First-principles data

ordered AlSnSe1.5S0.5 [Fmm2], -1.5% uniaxial strain along [010] | DFT-PBEsol | density of states within about 0.2 eV of the Fermi energy 0.255 states/eV per atom | E_strain 0.450 meV per atom | uniaxial stress (+ tensile, − compressive) -0.462 GPa
Sc6PtAl2 [P-62m] | PET-OMAD-S (machine-learned potential) | heat of formation -0.5 eV per atom
YPt2Zn [P4/mmm] | DFT (r2SCAN) | density of states within about 0.2 eV of the Fermi energy 0.423 states/eV per atom | average vF 6.502 10⁵ m/s | direction-averaged Drude plasma frequency 5.920 eV | in-plane Drude plasma frequency 5.072 eV | free-carrier plasma energy in the c direction 7.328 eV | orientation-averaged ρλ product 11.17 10⁻¹⁶ Ω m²
MgIn2TiO6 [R3] | DFT-PBEsol | lowest zone-center optical phonon frequency (negative if imaginary) 130.3 cm^-1 | mean clamped-ion dielectric constant 5.067 | directionally averaged long-wavelength refractive index 2.251 | double refraction (ne − no) -0.100
WRuNi2 [I-4m2] | DFT-PBEsol | density of states within about 0.2 eV of the Fermi energy 0.888 states/eV per atom | average vF 2.792 10⁵ m/s
Ca2Os2Ge2C [C2/m], +3.6% shear strain between [010] and [001] | DFT-PBEsol | lowest zone-center optical phonon frequency (negative if imaginary) 103.6 cm^-1
SrPtTeO6 [P312] | vdW-DF3-opt1 | calculated energy gap 2.0 eV
ordered GeS0.5Se1.5 [Cm], -1.2% biaxial strain in the (001) plane | SevenNet-l3i5+D3(BJ) (machine-learned potential) (remark: doubtful: it relaxed to a cell whose proportions differ from the given one's by over 8%) | E_strain 1.491 meV per atom | direction-averaged in-plane stress σip (positive for tension) -0.760 GPa
ordered In0.25Ga0.5Al0.25As [Amm2] | MACE-MPA-0 (machine-learned potential) | mean atomic volume 25 Å³/atom
Rh2PdAuNi4Ge4 [I4mm] | SOGGA | mean atomic volume 13 Å³/atom
TiSnO4 [I-4m2] | DFT-PBEsol | highest Γ-point phonon frequency of the simulation cell 787.3 cm^-1 | E_mix (ref. TiO2 and SnO2, both I41/amd) 39.84 meV per atom
TiTa2Ru [Immm] | DFT (r2SCAN) | density of states within about 0.2 eV of the Fermi energy 0.522 states/eV per atom | average vF 5.469 10⁵ m/s | direction-averaged Drude plasma frequency 5.490 eV | orientation-averaged ρλ product 10.44 10⁻¹⁶ Ω m²
SrCoF6 [R-3m], +2.25% uniaxial strain along [1-100], other dimensions held | DFT-PBEsol (remark: doubtful) | E_strain 1.481 meV per atom | uniaxial stress (+ tensile, − compressive) 1.487 GPa
Zn3In2O6 [R3m], -1.5% biaxial strain in the (0001) plane | hybrid DFT (HSE06) | unit cell dimension a 3.356 Å | c 42.42 Å | calculated density 6.281 g/cc | average nearest-neighbour interatomic distance 1.994 Å | d_min(In–first shell) 1.938 Å | largest In–ligand distance in the first coordination shell 2.212 Å
MnCu4In [F-43m], +3% uniaxial strain along [110] | hybrid DFT (HSE06) | net magnetic moment μ 0.7 Bohr magnetons per atom
lithium peroxide [P4_2/mnm], +1.6% uniaxial strain along [100], other dimensions held | AM05 | lowest zone-center optical phonon frequency (negative if imaginary) 108.3 cm^-1
BeCuAs [R-3m] | DFT-PBEsol | elastic constant C13 78.71 GPa | elastic constant C33 138.1 GPa | elastic constant C44 45.37 GPa | νH 0.350 | longitudinal acoustic velocity (polycrystalline average) 5.109 km s⁻¹ | polycrystalline transverse sound velocity 2.454 km s⁻¹
rubidium hydrosulfide [Cmcm] | r²SCAN+D3(BJ) | lowest zone-center optical phonon frequency (negative if imaginary) 51.33 cm^-1 | mean clamped-ion dielectric constant 2.755 | directionally averaged long-wavelength refractive index 1.660
Al2In2PAs3 [C2/m], +3.6% biaxial strain in the (001) plane, other dimensions held | DFT (r2SCAN) | density of states within about 0.2 eV of the Fermi energy 0.416 states/eV per atom | E_strain 26.90 meV per atom | direction-averaged in-plane stress σip (positive for tension) 5.449 GPa
BaNiSn2Ge [I4mm] | r²SCAN+rVV10 | heat of formation -0.5 eV per atom
NaLaGeO4 [P4/nmm] | DFT (r2SCAN) | lowest zone-center optical phonon frequency (negative if imaginary) 67.37 cm^-1
B1 aluminum nitride, -2.4% biaxial strain in the (001) plane | DFT (r2SCAN) | static dielectric constant 18 [lab value: unstrained AlN (P63mc): static permittivity = 8.7 (ceramic, 298 K, at 1 kHz)]
InGa2As3 [Imm2] | DFT-PBEsol | heat of formation -0.3 eV per atom
ZnGa2GeO6 [P-3m1] | PET-MAD-S 1.6+D3(BJ) (machine-learned potential) | mean atomic volume 11 Å³/atom
SrCuInSe3 [P2_1/m] | DFT (r2SCAN) | In-site bond length averaged over the 6 nearest neighbours 2.781 Å
SrAg2In [F-43m] | DFT (LDA) | mean atomic volume 22 Å³/atom
LiIrO2 [P-3m1] | RPA@r²SCAN | heat of formation -1.1 eV per atom
WNi3Cu2 [P4/mmm], on the lattice of WNi3Zn2 | DFT (r2SCAN) | average nearest-neighbour interatomic distance 2.514 Å | Cu-site bond length averaged over the 12 nearest neighbours 2.553 Å
Ca10CuAg [I4/mmm] | HISS | mean atomic volume 38 Å³/atom
MgSe2 [R-3m], +3.6% biaxial strain in the (0001) plane, other dimensions held | DFT (LDA) | density of states within about 0.2 eV of the Fermi energy 0.142 states/eV per atom | E_strain 19.50 meV per atom | direction-averaged in-plane stress σip (positive for tension) 3.281 GPa
double perovskite Sr2AlTaO6 [Fm-3m], +2.4% uniaxial strain along [001], other dimensions held | GLLB-SC | calculated energy gap 6.2 eV
GdCuMnGe2 [I-4m2], -3.6% biaxial strain in the (100) plane | hybrid DFT (HSE06) | net magnetic moment μ 2.2 Bohr magnetons per atom